Simulation summary

crystal, system, functional, remark, result
"SiF₄ on Mo(110) precovered with 0.5 ML O in threefold hollow sites, (2×1) cell", "undissociated, 0.89 molecules/nm²", rev-vdW-DF2, "not checked against measurements; partly dissociated, with a bond stretched by over 18%; at best metastable, as a reacted form is lower in r2SCAN+rVV10", adsorption energy E_ads (negative = exothermic) -0.18 eV
chd adsorbed on Ir(211), "chd: 1,3-cyclohexadiene", optB88-vdW//rev-vdW-DF2, the same calculation in rev-vdW-DF2 missed its lab check, "E_ads (negative if bound) -3.31 eV; E_f (vs. CH₄(g), H₂(g)) 3.19 eV"
"tricarbonyl(1,3-cyclohexadiene)ruthenium adsorbed on α-cristobalite SiO2(101) with 2.4 OSiMe3 and 2.4 OH per nm²", "undissociated, 0.61 molecules/nm²", RPBE-D3//r²SCAN+rVV10, "not checked against measurements; distant slab atoms move, so it may depend on the cell's size; one of several forms of this termination", adsorption energy E_ads (negative = exothermic) -0.57 eV
"Ta(NMe2)5 adsorbed on 4H-SiC(0001), with one OH on each top Si atom", "coverage 1.02 per nm², intact", RPBE-D3//r²SCAN+rVV10, not checked against measurements; an idealized termination, adsorption energy E_ads (negative = exothermic) -0.76 eV
"MeSH adsorbed on Si(100)-(2×1), with one Cl on each dimer atom", "undissociated, 0.85 molecules/nm²", r²SCAN+rVV10 in VASP, not checked against measurements, adsorption energy E_ads (negative = exothermic) -0.24 eV
CH3CHCH2 adsorbed on Si-terminated NiSi2(111), -, RPBE//rev-vdW-DF2, the same calculation in rev-vdW-DF2 missed its lab check, "E_ads (negative if bound) -0.33 eV; E_f (vs. CH₄(g), H₂(g)) 2.71 eV"
SiH₃(NiPr₂) on clean InP(110), "undissociated, 0.68 molecules/nm²", r²SCAN+rVV10, this method missed its lab check, adsorption energy E_ads (negative = exothermic) -0.86 eV
"adsorbed SiCl₄ on an isolated S-deficient MoS₂ monolayer, one out of every 16 upper-face S atoms being absent", "undissociated, 0.72 molecules/nm²", rev-vdW-DF2//r²SCAN+rVV10, not checked against measurements, adsorption energy E_ads (negative = exothermic) -0.41 eV
AlMe3 adsorbed on amorphous Al2O3 with 7.2 F per nm², "undissociated, 0.90 molecules/nm²", RPA@PBEsol//r²SCAN+rVV10, "not checked against measurements; partly dissociated, with a bond stretched by over 18%; one small patch, and a learned potential made the glass; counts from the monomer, though the vapour can be largely dimers; the surface is metastable, as it has a lower form; at best metastable, as a reacted form is lower in r2SCAN+rVV10; a bond of the surface opens", adsorption energy E_ads (negative = exothermic) -1.22 eV
"molecularly adsorbed 1,3-cyclopentadiene on Ru(101̄5)", -, RPBE//rev-vdW-DF2, the same calculation in rev-vdW-DF2 missed its lab check, "E_ads (negative if bound) -1.61 eV; E_f (vs. CH₄(g), H₂(g)) 4.89 eV"
"SiF₄ adsorbate on a bare germanium (100) substrate, p(2×2) buckled-dimer surface", "undissociated, 0.78 molecules/nm²", ωB97M-V//r²SCAN+rVV10, the same calculation in r2SCAN+rVV10 missed its lab check, adsorption energy E_ads (negative = exothermic) -0.33 eV
MoI₃ on Si-terminated Mo₅Si₃(110), -, rev-vdW-DF2, this method missed its lab check, E_ads (negative if bound) -5.90 eV; formation energy E_f with respect to solid molybdenum and gaseous HI and H₂ -5.02 eV
SiI4 adsorbed on Si-terminated tetragonal WSi2(112), -, rev-vdW-DF2, "this method missed its lab check; a pose with a barely broken bond is lower; some starts fell apart, so it may be short-lived", "E_ads (negative if bound) -0.81 eV; formation energy relative to HI(g), SiH₄(g) and H₂(g) -3.48 eV"
TaCl₅(ads) on bare β-phase Ga₂O₃(010), "undissociated, 0.73 molecules/nm²", ωB97M-V//r²SCAN+rVV10, "not checked against measurements; partly dissociated, with a bond stretched by over 18%; the surface is metastable, as it has a lower form; at best metastable, as a reacted form is lower in r2SCAN+rVV10", adsorption energy E_ads (negative = exothermic) -3.91 eV
OH adsorbed at the a-Si₃N₄ surface with 4.3 nm⁻² NH₂ and 4.3 nm⁻² NH, "undissociated, 0.86 molecules/nm²", rev-vdW-DF2//r²SCAN+rVV10, "not checked against measurements; one small patch, and a learned potential made the glass; the surface is metastable, as it has a lower form; a bond of the surface opens", adsorption energy E_ads (negative = exothermic) -2.96 eV
C2H4 adsorbed on Rh(111) precovered with 6.0 CH3C per nm², 1.01 nm² cell, optB88-vdW//rev-vdW-DF2, the same calculation in rev-vdW-DF2 missed its lab check on clean surfaces, E_ads (negative if bound) -0.90 eV; ΔE_ads relative to the clean surface (positive = weaker adsorption) 0.33 eV
"pyridine adsorbed on TiN(111), with a full layer of NH in the places of the next N", "undissociated, 1.08 molecules/nm²", vdW-DF2, not checked against measurements; an idealized termination, adsorption energy E_ads (negative = exothermic) -0.43 eV
"BuNH2 adsorbed on hydroxylated monoclinic HfO2(-111), with 2.3 terminal OH and 2.3 bridging OH per nm²", "undissociated, 0.76 molecules/nm²", HSE06-D3//r²SCAN+rVV10, not checked against measurements, adsorption energy E_ads (negative = exothermic) -1.78 eV
CH₃ adsorbate on the CoSi(100) slab with mixed Co–Si termination and a pre-existing O adlayer of 7.7 atoms/nm², lateral cell area: 1.17 nm², rev-vdW-DF2, this method missed its lab check on clean surfaces; the surface itself rearranges; the layer rearranges into a lower form than its reference; the layer has a lower arrangement that the search missed, E_ads (negative if bound) -2.66 eV; ΔE_ads relative to the clean surface (positive = weaker adsorption) -0.36 eV
ZrCp(NMe2)3 adsorbed on bare Cu(111), "coverage 0.67 per nm², intact", vdW-DF2, the same calculation in r2SCAN+rVV10 missed its lab check, adsorption energy E_ads (negative = exothermic) -0.72 eV
"C2H2 adsorbed on bare cubic TaN(100), distorted", "coverage 0.65 per nm², intact", rev-vdW-DF2, "the same calculation in r2SCAN+rVV10 missed its lab check; the thin slab distorts; the surface is metastable, as it has a lower form; a bond of the surface opens", adsorption energy E_ads (negative = exothermic) -2.11 eV
NO(ads) on W(110), -, optB88-vdW//rev-vdW-DF2, "the same calculation in rev-vdW-DF2 missed its lab check; some starts fell apart, so it may be short-lived", "E_ads (negative if bound) -3.73 eV; formation energy relative to NH₃(g), H₂O(g) and H₂(g) 0.36 eV"
"adsorbed TiF₄ on the hydroxylated (1̄11) surface of monoclinic ZrO₂, with 4.5 bridging OH groups per nm²", "undissociated, 0.75 molecules/nm²", rev-vdW-DF2//r²SCAN+rVV10, not checked against measurements; a bond of the surface opens, adsorption energy E_ads (negative = exothermic) -2.54 eV
"AlCl₃ on Cl-terminated Si₀.₅Ge₀.₅(100)-(2×1), with one Cl per dimer atom", "undissociated, 0.82 molecules/nm²", RPA@PBEsol//r²SCAN+rVV10, "not checked against measurements; one random arrangement of the alloy; counts from the monomer, though the vapour can be largely dimers", adsorption energy E_ads (negative = exothermic) -0.48 eV
"Cr(CO)6 adsorbed on bare NiSi(010), in the setting Pnma, whose b is the shortest axis", "coverage 0.89 per nm², intact", rev-vdW-DF2, "not checked against measurements; the thin slab distorts; the surface is metastable, as it has a lower form; at best metastable, as a reacted form is lower in r2SCAN+rVV10", adsorption energy E_ads (negative = exothermic) -0.82 eV
Pt(MeCp)Me3 adsorbed on bare bixbyite In2O3(111), "undissociated, 0.56 molecules/nm²", RPBE-D3//r²SCAN+rVV10, not checked against measurements, adsorption energy E_ads (negative = exothermic) -0.96 eV
SiH₂Cl₂ adsorbate on hydroxylated rutile SnO₂(110) with surface densities of 4.7 nm⁻² terminal OH and 4.7 nm⁻² bridging OH, "undissociated, 0.78 molecules/nm²", r²SCAN+rVV10, not checked against measurements; depends on the slab's thickness, adsorption energy E_ads (negative = exothermic) -0.44 eV
"dicobalt hexacarbonyl tert-butylacetylene adsorbed on hydroxylated anatase TiO2(001), with 4.7 terminal OH per nm²", "coverage 0.78 per nm², intact", RPBE-D3//r²SCAN+rVV10, not checked against measurements; the real surface's reconstruction is left out, adsorption energy E_ads (negative = exothermic) -1.07 eV
DMAS on bare Ta(110), "undissociated, 0.81 molecules/nm²", rev-vdW-DF2, "the same calculation in r2SCAN+rVV10 missed its lab check; at best metastable, as a reacted form is lower in r2SCAN+rVV10", adsorption energy E_ads (negative = exothermic) -2.73 eV
Al(N(CH3)2)3 adsorbed on Al-terminated γ-TiAl(110), -, optB88-vdW//rev-vdW-DF2, the same calculation in rev-vdW-DF2 missed its lab check, "E_ads (negative if bound) -2.75 eV; formation energy (reference phases: Al(s), CH₄(g), NH₃(g), H₂(g)) 1.88 eV"
SiBr₃CH₃ on Si-terminated TaSi₂(101̄2), -, r²SCAN+rVV10//rev-vdW-DF2, the same calculation in rev-vdW-DF2 missed its lab check, "E_ads (negative if bound) -0.53 eV; reaction energy of formation from gaseous CH₄, SiH₄, HBr and H₂ -2.88 eV"
SiCl₄ on clean Au(111), "undissociated, 0.86 molecules/nm²", rev-vdW-DF2, the same calculation in r2SCAN+rVV10 missed its lab check; the real surface's reconstruction is left out, adsorption energy E_ads (negative = exothermic) -0.41 eV